{"compound": "Ti2WCr3", "space_group": "#123", "method": "SCAN", "electronic density of states near the Fermi level (within about 0.4 eV) [states/eV per atom]": 0.906, "spin polarisation in the vicinity of the Fermi level [%]": -69.94, "highest spin moment of any atom [μB]": 2.294}
{"compound": "MgInVCl6", "space_group": "P312", "method": "r2SCAN+rVV10", "remark": "doubtful: the run may have ended in a false, metastable or unconverged electronic or spin state", "electronic density of states near the Fermi level (within about 0.4 eV) [states/eV per atom]": 0.385, "spin polarisation in the vicinity of the Fermi level [%]": 85.69, "highest spin moment of any atom [μB]": 2.061}
{"compound": "SrRuIr2Ga4", "space_group": "#166", "method": "r2SCAN+rVV10", "electronic density of states near the Fermi level (within about 0.4 eV) [states/eV per atom]": 0.358}
{"compound": "Cr3Si-type V3Au", "system": "Pt_Au center, 1 of 8 replaced", "method": "PBEsol", "remark": "doubtful: the cells may be in different spin or electronic states, so their differences needn't come from the stated change", "electronic density of states near the Fermi level (within about 0.4 eV) [states/eV per atom]": 1.363, "net μ_spin per cell [μB]": 3.322}